Task: estimate the rVV10 result for monoclinic C7H5BrSe2 (space group P21).
Answer: theoretical lowest direct bandgap 1.101 eV

Q: What does r2SCAN meta-GGA give for orthorhombic B4PAsSb2 (space group Pmm2)?
A: The cell volume per atom is 15.3 Å³/atom.

Task: estimate the DFT (PBEsol) result for rhombohedral LiNGeO (space group R-3).
Answer: hole eff. mass (directional harmonic avg.) 1.295 mₑ

Q: What does HSE06 hybrid DFT give for orthorhombic CsNa2P (space group Pmmn)?
A: The lattice parameter a is 4.981 angstrom, the b is 6.954 angstrom, the unit-cell parameter c is 7.376 angstrom, the density is 2.728 g/cm³ and the ⟨dNN⟩ is 3.129 angstrom.

Q: What does HISS+SOC give for HgCd2SSe2 (space group Imm2)?
A: The theoretical lowest direct bandgap is 1.355 eV and the hole eff. mass (directional harmonic avg.) is 0.254 mₑ.

Task: estimate the DFT (PBEsol) result for trigonal SrCu2GeS4 (space group P3221).
Answer: median optical transition energy E_med 4.610 eV

Task: estimate the r2SCAN meta-GGA result for tetragonal Ca3Ga (space group P4/mmm).
Answer: cell volume per atom 33.2 Å³/atom

Task: estimate the r2SCAN meta-GGA result for Cu2HgGeSe2Te2 (space group Amm2).
Answer: theoretical energy gap 0.00 eV

Q: What does SCAN give for trigonal GaAl6BN8 (space group P3m1) (on the lattice of InAl6BN8)?
A: The hole eff. mass (directional harmonic avg.) is 0.724 mₑ.

Q: What does r2SCAN-L give for IrPt (space group I41/amd)?
A: The N(E) within ~0.2 eV of EF is 1.249 states/eV per atom and the avg. Fermi velocity vF is 4.165 10⁵ m/s.

Q: What does TM give for triclinic C10H8N2S (space group P-1) (at 3 GPa)?
A: The theoretical energy gap is 2.85 eV.

Q: What does r2SCAN meta-GGA give for cubic Li6PS5Cl (space group F-43m)?
A: The formation energy from the elements is -1.27 eV per atom.

Task: estimate the PET-MAD-S 1.6 (machine-learned potential) result for rhombohedral ordered MgSe0.8Te0.2 (space group R3m).
Answer: bulk modulus K 45 GPa

Task: estimate the DFT-LDA result for orthorhombic Pb3CdSe4 (space group Amm2) (remark: doubtful: the gap is so narrow that the bands may be crossed or inverted).
Answer: theoretical lowest direct bandgap 0.511 eV

Experimentally, BaCrO4 (Pnma) has a band gap of 2.63 eV.
Task: estimate the HSE06 hybrid DFT result for tetragonal BaCrO4 (space group I41/a).
Answer: theoretical lowest direct bandgap 4.209 eV and hole eff. mass (directional harmonic avg.) 2.411 mₑ

Task: estimate the DFT-LDA result for orthorhombic TlInF2 (space group Amm2).
Answer: electron effective mass m* 0.37 mₑ